Calculated properties

4H-SiC, nitrogen at an interstitial site neighboring substitutional phosphorus on the silicon site (N_i–P_Si), most favourable atomic arrangement for each defect charge by DD-r²SCAN (remark: not checked against measurements) => lowest principal value of the elastic dipole (positive if it expands the crystal) (charge 0) -1.8 eV, middle principal value of the elastic dipole (positive if it expands the crystal) (charge 0) 3.0 eV, highest principal value of the elastic dipole (positive if it expands the crystal) (charge 0) 34.6 eV